Computed values

With r2SCAN+SOC, we obtain for orthorhombic Nb2Si6Ti (C222) an average volume per atom of 14.4 Å³ per atom.
Calculations on orthorhombic PdV5 (Cmmm) with HSE06 (remark: doubtful: it includes the strain energy of another functional's geometry) yield an enthalpy of formation of -0.14 eV per atom.
With HSE12, we obtain for Cl on the Te site (Cl_Te) (site 2 of 2) in orthorhombic AsLa4Te3 (Cmmm) (site fraction 1/12) a near-Fermi-level density of states (DOS, window half-width ≈ 0.4 eV) of 0.394 states/eV per atom.
Calculations on a neutral Pb-on-Te antisite (site 3 of 3) in Pb3Zn2S2Te3 (Cm) (30-atom cell, from the pure elements) with PBEsol yield a formation energy of 1.50 eV.
With rev-vdW-DF2, we obtain for monoclinic S2Se2SnV (P2/m) an average volume per atom of 21.6 Å³ per atom.
Calculations on orthorhombic CSc4Se3 (Cmmm) with r2SCAN yield a near-Fermi-level density of states (DOS, window half-width ≈ 0.4 eV) of 0.349 states/eV per atom.
Calculations on a (10-11)-oriented rhombohedral Se3Y2 surface (R-3c) (slab thickness = 11.7 Å) with WC yield a theoretical band-gap energy of 1.80 eV.
Calculations on a neutral vacancy on the Nb sublattice (V_Nb) (site 2 of 5) in tetragonal MnNb14W (P4/mmm) (32-atom simulation cell) with HSE06 yield a near-Fermi-level density of states (DOS, window half-width ≈ 0.4 eV) of 0.916 states/eV per atom.
With SevenNet-0 (machine-learned potential), we obtain for Fe on the Pt site (Fe_Pt) in monoclinic IrLa3Pt (C2/m) (site fraction 1/6) a substitutional energy of 3.32 eV.
Calculations on a sheet of W2S3Te (C2/m) (2 layers) with LDA yield a theoretical lowest direct bandgap of 1.503 eV.
With r2SCAN+SOC, we obtain for the (11-20) surface of Pt4Cu3Al3 (P3m1) (8.3 Å film) a theoretical band-gap energy of 0.00 eV.
Calculations on neutral antisite In on the Al sublattice (In_Al) (site 2 of 2) in orthorhombic AlInN2 (Pmn2_1) (32 atoms per supercell, pure elements as reference) with MACE-MPA-0+D3(BJ) (machine-learned potential) yield a formation energy of 2.96 eV.